DFT results

Calculations on monoclinic Sn3Ag8(100) surface (#12) (thickness t = 4.5 Å) with HISS yield a calculated band gap Eg of 0.00 eV. Calculations on a (010) film of Ga2PAs (approximately 14 Å in thickness, {11-20}-oriented in the parent hexagonal frame, antimony in place of the outermost arsenic) with HSE06 hybrid DFT yield a calculated band gap Eg of 1.15 eV. With HSE06 hybrid DFT, we obtain for hexagonal TlY2CsSe4(11-20) surface (#187) (thickness t = 4.1 Å) a calculated band gap Eg of 3.32 eV. With HSE06 hybrid DFT, we obtain for cubic CoCaLiH6(110) surface (#216) (thickness t = 7.1 Å) a calculated band gap Eg of 4.40 eV. With HSEsol, we obtain for hexagonal WNiP2(10-10) surface (#194) (thickness t = 5.7 Å) a calculated band gap Eg of 0.00 eV. With r2SCAN meta-GGA, we obtain for cubic SnFeMnTa(110) surface (#216) (thickness t = 12.9 Å) a calculated band gap Eg of 0.00 eV. Calculations on tetragonal Al2Pt5Mg(100) surface (#139) (thickness t = 6.0 Å) with HSE12 yield a calculated band gap Eg of 0.00 eV. Calculations on trigonal AlGa2As3(10-10) surface (#157) (thickness t = 12.0 Å) with DFT-LDA yield a calculated band gap Eg of 1.12 eV. Calculations on cubic Pb4Ir3CoNb4 (#215) with HISS yield a calculated band gap Eg of 1.58 eV. Calculations on the (110) surface of Sr4GaBi (C2/c) (15.1 Å film) with vdW-DF2 yield a calculated band gap Eg of 0.00 eV. With HSE06 hybrid DFT, we obtain for a (11-20) film of VTi2WC4 (thickness ≈ 8 Å, Hf substituted for the outermost Ti) a calculated band gap Eg of 0.00 eV. With r2SCAN meta-GGA, we obtain for monoclinic Sn2CuAu3Ag5 (#8) a calculated band gap Eg of 0.00 eV. Calculations on tetragonal Pt2CoW(100) surface (#139) (thickness t = 5.7 Å) with DFT (PBEsol) yield a calculated band gap Eg of 0.00 eV. With TASK, we obtain for orthorhombic Li2Na2K3RbTe4 (#42) a calculated band gap Eg of 4.85 eV. With DFT (PBEsol), we obtain for a (101) film of MgBa (~12 Å thick) a calculated band gap Eg of 0.00 eV. Calculations on tetragonal AgSbS2(100) surface (#99) (thickness t = 5.5 Å) with DFT (PBEsol) yield a calculated band gap Eg of 0.93 eV. Measurements on bulk AgSbS2 (phase not stated) find a band gap of 1.72 eV. With HSE06 hybrid DFT, we obtain for MgCd4O5 (I4/m) a calculated band gap Eg of 1.29 eV. Calculations on orthorhombic Ga2CaSr2Ge2(010) surface (#71) (thickness t = 6.9 Å) with HSE06 hybrid DFT yield a calculated band gap Eg of 0.00 eV. Calculations on the (010) surface of AgTl3Te2 (P21/c) (11.1 Å film) with HSE06 hybrid DFT (remark: doubtful: differences from other cells or methods may come from unequal k-meshes, smearings or other settings) yield a calculated band gap Eg of 1.30 eV. Calculations on tetragonal NiSrSi3 (#107) with HSE06 hybrid DFT yield a calculated band gap Eg of 0.00 eV. Calculations on orthorhombic AuPd4W(110) surface (#47) (thickness t = 6.8 Å) with HSE12 yield a calculated band gap Eg of 0.00 eV. Calculations on monoclinic CuPd3Mg4 (#12) with r2SCAN meta-GGA yield a calculated band gap Eg of 0.00 eV. With HSE06 hybrid DFT, we obtain for tetragonal RuCoYGe2(100) surface (#119) (thickness t = 4.0 Å) a calculated band gap Eg of 0.00 eV. Calculations on monoclinic TaVO4(001) surface (#14) (thickness t = 7.5 Å) with HSE06 hybrid DFT yield a calculated band gap Eg of 2.31 eV.